DFT results

With HSE06 on r2SCAN geometries, we obtain for an In atom (neighbours O at 2.05, 2.06, 2.19, 2.26, 2.30 and 2.52 Å; nearest metal In at 3.10 Å; 4.59 Å from the defect) at an O vacancy (charge +1; the missing O was bonded to 2 In and 1 Ga; nearest metals In at 1.9 Å, In at 2.2 Å, Ga at 2.9 Å, Ga at 3.2 Å and Zn at 3.2 Å) in low-density a-InGaZnO4 (ρ = 5.53 g/cm³) (remark: a learned potential made the glass; this form is never the stable one in HSE06) a s-orbital spin population in the atom's PAW sphere of 0.001 electrons, an on-site p spin magnetisation within the PAW radius of 0.000 electrons and a nd↑ − nd↓ in the atom's PAW sphere of 0.000 electrons.

With HSE06+rVV10 on r2SCAN+rVV10 geometries, we obtain for one Ni atom on free-standing monolayer 1H-MoS2 with Re in place of one Mo (remark: the same calculation in r2SCAN+rVV10 missed its lab check) an E_bind at the most favourable binding site, free-atom reference, positive when bound of 2.31 eV, a transition-state energy for penetration relative to the free atom of 0.49 eV, a ΔE_min (ref. adatom on pristine sheet) of 0.00 eV and an energy relative to an adatom on the pristine sheet at the transition state for passing through of 2.80 eV.

Calculations on ordered Bi-for-Si substitution (1 per 16 Si sites) in silicon (Fd-3m, #227) (neutral Si15Bi supercell, space group F-43m, (111)[11-2] shear, all other stress components relaxed) with RPBE yield a true (Cauchy) shear stress when sheared by 1.4% of 0.47 GPa, a true (Cauchy) shear stress when sheared by 3.5% of 1.11 GPa, a true (Cauchy) shear stress when sheared by 7% of 2.01 GPa, a true (Cauchy) shear stress when sheared by 10.5% of 2.77 GPa, a true (Cauchy) shear stress when sheared by 14% of 3.67 GPa and a true (Cauchy) shear stress when sheared by 17.5% of 4.56 GPa.

Calculations on the formation of adsorbed 1,5-cyclooctadiene and O* from cyclo[CH(O)CH2CH2CHCHCH2CH2CH]* on Cu(111) (cod: 1,5-cyclooctadiene) with harmonic transition-state theory on r2SCAN+rVV10//rev-vdW-DF2 (remark: the same calculation in rev-vdW-DF2 missed its lab check on barriers) yield a decadic logarithm of the forward rate coefficient in s⁻¹ at 200 °C of 5.8, a decadic logarithm of the forward rate coefficient in s⁻¹ at 300 °C of 7.2, a decadic logarithm of the forward rate coefficient in s⁻¹ at 400 °C of 8.1 and a log10 of the reverse rate constant in s⁻¹ at 300 °C, per site at unit coverages of 5.0.

Calculations on OH⁻-induced splitting of the B–O bond in the borosilicate glass model B(OH)F-OSi(OH)3 under aqueous conditions (plus 3 explicit H2O, etchant conc. 1 M, proceeding associatively) with ωB97M-V/SMD//B3LYP-D4 (remark: this method missed its lab check; the change with temperature is unreliable) yield a Gibbs free energy barrier at 80 °C (largest rise from the reactants or any preceding minimum) of 63.7 kJ/mol and a log10(k_Eyring/s⁻¹) per bond at 80 °C with 1 mol/L etchant of 3.4.

With r2SCAN+rVV10//rev-vdW-DF2, we obtain for C2H6 adsorbed on the W(110) surface (remark: the same calculation in rev-vdW-DF2 missed its lab check on binding energies) a Gibbs adsorption energy within the harmonic approximation at 200 °C and 10 Pa of 0.64 eV, a Gibbs adsorption energy within the harmonic approximation at 300 °C and 10 Pa of 0.84 eV and a Gibbs adsorption energy within the harmonic approximation at 400 °C and 10 Pa of 1.03 eV.

Calculations on a neutral Na atom interacting with a neutral Nb atom in vacuum (lowest-energy electronic state found) with scalar-relativistic r2SCAN yield an E(HOMO) at a distance of 0.5 Å of -3.39 eV, an E(HOMO) at a distance of 0.6 Å of -4.18 eV, an E(HOMO) at a distance of 0.7 Å of -4.37 eV, an E(HOMO) at a distance of 0.8 Å of -4.48 eV, an E(HOMO) at a distance of 0.9 Å of -4.60 eV and an E(HOMO) at a distance of 1 Å of -3.94 eV.

With harmonic transition-state theory on r2SCAN+rVV10//rev-vdW-DF2, we obtain for the reaction CH3CCH3* → CH3CCH2* + H* on Si-terminated C54-TiSi2(111) (remark: the same calculation in rev-vdW-DF2 missed its lab check on barriers) a decadic logarithm of the forward rate coefficient in s⁻¹ at 200 °C of 9.4, a decadic logarithm of the forward rate coefficient in s⁻¹ at 300 °C of 10.0, a decadic logarithm of the forward rate coefficient in s⁻¹ at 400 °C of 10.4 and a log10 of the reverse rate constant in s⁻¹ at 300 °C, per site at unit coverages of 7.0.

Calculations on the reaction SiClI3* → SiI3* + Cl* on Si-terminated ZrSi2(021) (axes c < a < b) with harmonic transition-state theory on optB88-vdW//rev-vdW-DF2 (remark: the same calculation in rev-vdW-DF2 missed its lab check on barriers; the path may rise further; only an estimate, as no saddle converged) yield a decadic logarithm of the forward rate coefficient in s⁻¹ at 200 °C of 12.5, a decadic logarithm of the forward rate coefficient in s⁻¹ at 300 °C of 12.4, a decadic logarithm of the forward rate coefficient in s⁻¹ at 400 °C of 12.3, a log10 of the reverse rate constant in s⁻¹ at 300 °C, per site at unit coverages of -0.4 and a log10 of the reactive sticking coefficient at 300 °C of 0.0.

With r²SCAN, we obtain for an O atom (bonded to 2 In and 1 Ga; 3.95 Å from the defect) at interstitial H (charge -1; as H on metal; nearest metals Zn at 1.8 Å, In at 1.9 Å, Ga at 2.9 Å, Zn at 3.1 Å and In at 3.1 Å) in amorphous In-Ga-Zn oxide (In:Ga:Zn = 3:2:1) (remark: not checked against measurements; a learned potential made the glass; usually not the lowest form at this charge; without the cell's charged background, about 0.2 eV higher per unit of positive charge; with the core hole its sign may differ) an initial-state contribution to the O 1s binding energy shift from the average over O atoms in the defect-free film of -0.14 eV and an initial-state contribution to the O 1s binding energy shift, referenced to the same atom with no defect present of -0.07 eV.

With HSE06-D3(BJ)//r2SCAN+rVV10, we obtain for the reaction PH3(g) → PH2* + H* (dissociative adsorption) at the two atoms of one dimer (bare Si and bare Si) on clean 2×1-reconstructed Si(001) surface with one As atom at the nearest like surface site to which the reaction site is not bonded (2.36 nm² surface cell) (remark: not checked against measurements; the adsorbed state is at another site) an adsorption energy prior to reaction, negative for binding of -1.44 eV.

Calculations on the reaction [C2H3O2]* + Mo(NMe2)4 → NMe2* + [C2H3O2]Mo(NMe2)3 (Mo(NMe2)4 = tetrakis(dimethylamido)molybdenum) at a full inhibitor layer of acetic acid (bound by AcOH + OH* → C2H3O2* + H2O; 3.4 per nm²), less one molecule per cell, on amorphous SiO2 with 4.1 OH per 100 Å² of surface (at a gas pressure of 10 Pa, in a 1.45 nm² simulation cell) with transition-state theory on r2SCAN+rVV10 (remark: not checked against measurements; from a constrained structure, not a true saddle; one patch of a glass that a learned potential made; the slab has a lower form; with estimated vibrations) yield a log10 of the first-order pre-exponential factor for reaction of the adsorbed species in s⁻¹ at 250 °C of 13.1 and a log10 k_fwd (k_fwd in s⁻¹, adsorbed reactant) at 250 °C of 5.8.

Calculations on a (21-34) twin boundary in hcp ruthenium with RPBE (remark: not checked against measurements) yield an ideal work of separation of 4.08 J m⁻².

With harmonic transition-state theory on rev-vdW-DF2, we obtain for the reaction SiCl* → Cl* + Si* on Si-terminated tetragonal MoSi2(112) precovered with 4.8 Si per nm² (surface cell area 1.24 nm²) (remark: this method missed its lab check on clean surfaces' barriers; an adsorbed state may be short-lived; the barrier may be far too high, as the path may not begin at the reactant's lowest pose; the surface itself rearranges; a lower path, on which other bonds change too, may exist) a log10 of the reverse rate constant in s⁻¹ at 300 °C, per site at unit coverages of 2.5.

With r2SCAN+rVV10, we obtain for the antipolar Pbca polymorph of HfO2 co-substituted with aluminum (6.25% of metal sites) and scandium (6.25% of metal sites) and compensated by oxygen vacancies (3.12% of oxygen sites) (zero stress, one Hf28Al2Sc2O62 special quasirandom structure (SQS)) (remark: not checked against measurements) a smallest pseudocubic lattice constant of 4.988 Å, an intermediate axis length of the pseudocubic unit cell of 5.031 Å and a longest edge of the pseudocubic cell of 5.184 Å.

With DD-PBE0, we obtain for an interstitial O2 molecule in amorphous In-Ga-Zn oxide (In:Ga:Zn = 2:3:1) (at a site beside a void where it rests at charge 0 as a triplet O2 molecule, with O bonded to no metal, and O bonded to no metal) (remark: a learned potential made the glass; not checked against measurements, and a related check on crystals missed; one site in one model) an effective correlation energy U of -0.05 eV.